1. tetragonal ordered K₀.₅Na₁.₅S in P-4m2: GGA-PBEsol E_form -1.03 eV per atom
2. tetragonal intermetallic TiIr₂In in I4/mmm: r2SCAN+SOC E_form -0.65 eV per atom
3. tetragonal calcium indium gallium nitride Ca₂InGaN₂ in P4mm, at p = 3 GPa: r²SCAN volumetric strain -3.422 %
4. monoclinic GaIn₃P₂Sb₂ in Cm: r²SCAN cell volume per atom 28.7 Å^3/atom
5. orthorhombic intermetallic NbIrAgPt in Pmmm: GGA-PBEsol lowest optical phonon frequency at Γ (imaginary shown as negative) 99.47 cm-1
6. orthorhombic gallium monochloride in Cmcm, uniaxial strain ∥ [001]: -0.8%: B1WC calculated minimum direct band gap 1.371 eV
7. Lu in P63/mmc, +3% biaxial strain in the (11-20) plane: PET-OMat-S (machine-learned potential) energy difference ΔE with respect to the unstrained lattice 13.47 meV atom⁻¹, average in-plane normal stress (+ tensile, − compressive) 2.442 GPa
8. orthorhombic intermetallic ScRuNiZn in Pmmm: GGA-PBEsol E_form -0.37 eV per atom
9. tetragonal intermetallic CaSc₂Pd₃ in P4/mmm, lattice fixed to that of CaSc₂Ni₃: r²SCAN lowest optical phonon frequency at Γ (imaginary shown as negative) 80.27 cm-1
10. tetragonal vanadium selenide V₃Se₂ in I4/mmm, lattice fixed to that of Nb₃Se₂: rVV10 ⟨d_NN⟩ 2.621 Å, d_avg (V site to first-shell neighbours) 2.908 Å
11. cubic ordered ScAl₀.₅Ga₀.₅ in Fm-3m: LDA C44 88.84 GPa, Poisson's ratio (Hill) 0.305
12. hexagonal calcium gold arsenide CaAuAs in P-6m2: HSE lowest optical phonon frequency at Γ (imaginary shown as negative) 42.43 cm-1
13. tetragonal ordered AlP₀.₂Sb₀.₈ in I-4: GGA-PBEsol E_form -0.19 eV per atom
14. LiCrSe2 in R3m: HSE12s lowest optical phonon frequency at Γ (imaginary shown as negative) 130.2 cm-1
15. cubic silver tin antimonide AgSnSb in F-43m, ε = +2.25% along [001], all other strain components zero: r2SCAN+rVV10 calculated VBM–CBM gap 0.00 eV
16. tetragonal intermetallic AgGaSn₂ in P4/mmm: optPBE-vdW E_form 0.06 eV per atom